Calculated properties

| crystal | symmetry | theory | formation energy [eV/atom] |
|---|---|---|---|
| LaAg₃Ga₃ | P2₁/m, No. 11 | r2SCAN | -0.33 |
| Hf₂PdCu₃Al₂ | P4̄m2, No. 115 | r2SCAN | -0.49 |